r²SCAN+U predicts that TlPb$_2$PuCl$_8$ [P2/m, no. 10] has an occupation n_6d per Pu atom of 1.7, an occupation n_5f per Pu atom of 5.2, a band center ε_5f − E$_{VBM}$ of occupied Pu states of -0.59 eV, an occupation n_3p per Cl atom of 5.4 and a band center ε_3p − E$_{VBM}$ of occupied Cl states of -2.59 eV.

r2SCAN predicts that LaYRh$_4$Sn$_2$ [P$\bar{6}$m2, no. 187] has an optical reflectivity R at 450 nm of 49 %, an optical reflectivity R at 550 nm of 56 %, an optical reflectivity R at 633 nm of 57 % and an optical reflectivity R at 650 nm of 58 %.

r2SCAN gives Ni$_2$IrPt [P4/mmm, no. 123] a largest local spin moment inside an integration sphere of 0.81 μB.

r2SCAN predicts that Mg$_2$InAl [P4/mmm, no. 123] has an occupation n_5s per In atom of 1.4, an occupied In 5s band centre relative to E$_F$ of -5.55 eV, an occupation n_5p per In atom of 2.8, an occupied In 5p band centre relative to E$_F$ of -3.14 eV, an occupation n_3p per Al atom of 2.8 and an occupied Al 3p band centre relative to E$_F$ of -3.00 eV.

HSE06 gives trirubidium phosphate [Pnma, no. 62] a calculated minimum vertical gap between the valence and conduction bands of 5.42 eV and a bandgap calculated with spin–orbit coupling (SOC) of 5.42 eV.

r2SCAN predicts that ZrCrAl$_6$ [P4/mmm, no. 123] has an electronic density of states at the Fermi level N(E$_F$) of 0.33 per eV per atom.

r2SCAN gives ScTi$_2$ [Pmmn, no. 59] an occupation n_3d per Sc atom of 2.0, an occupied Sc 3d band centre relative to E$_F$ of -1.15 eV, an occupation n_3d per Ti atom of 2.9 and an occupied Ti 3d band centre relative to E$_F$ of -1.02 eV.

r²SCAN+rVV10 predicts that monoclinic potassium rhenium sulfide K₂ReS₄ [P2₁/m] has a mean atoms-in-molecules (AIM) charge on K of 0.84 e, a mean atoms-in-molecules (AIM) charge on Re of 1.34 e and a mean atoms-in-molecules (AIM) charge on S of -0.75 e.

HSE06 gives NaTl$_2$TiBr$_6$ [P$\bar{1}$, no. 2] a calculated bandgap of 2.40 eV.

r²SCAN+U predicts that Mn$_2$Si(P$_2$O$_7$)$_2$ [C2/c, no. 15] has a ΔE to next VB (same spin) of 0.08 eV.

r2SCAN gives Pd$_8$Bi$_4$S [Pmm2, no. 25] an electronic density of states N(E$_F$) with SO coupling of 0.52 per eV per atom.

r²SCAN+rVV10 gives the 119Sn Mössbauer effect in KSrSnCl$_5$ [C2/c, no. 15] a chemical isomer shift of tin relative to SnO$_2$ or CaSnO$_3$ of 3.91 mm/s, a Sn quadrupole splitting of 0.83 mm/s, a Sn-site V$_{zz}$ of -9.86 ×10²¹ V/m² and a (V$_{xx}$ − V$_{yy}$)/V$_{zz}$ at the Sn site of 0.36.